DFT results

Formula; Case; Method; Remark; Result
bare ruthenium(0001); "reaction Ru(tmm)(CO)3 → C7H5O3Ru* + H* (by C-H scission; Ru(tmm)(CO)3 = tricarbonyl(trimethylenemethane)ruthenium) at a full inhibitor layer of pinacolborane (bound by HBpin → BC6H12O2* + ½ H2; 2.5 per nm²), 1.57 nm² surface unit cell"; rev-vdW-DF2//r2SCAN+rVV10; "not checked against measurements; the inhibitors move aside, over an unknown barrier; the top may be a constrained point on the way into the layer"; "transition-state energy (relative to the separated reactants) 1.57 eV; shift of the transition-state energy by the inhibitor (inhibited less uninhibited surface, each at its best site) 4.61 eV"
amorphous HfO2 film surface with an areal OH density of 6.7/nm²; "reaction [C4H9S]* + GaMe3 → Me* + [C4H9S]GaMe2 (GaMe3 = trimethylgallium) at a full inhibitor layer of butanethiol (bound by BuSH + OH* → C4H9S* + H2O; 3.3 per nm²), 1.19 nm² surface unit cell"; r2SCAN+rVV10; "not checked against measurements; from a constrained structure, not a true saddle; one patch of a glass that a learned potential made; the products lie above the transition state"; transition-state energy (relative to the separated reactants) 0.21 eV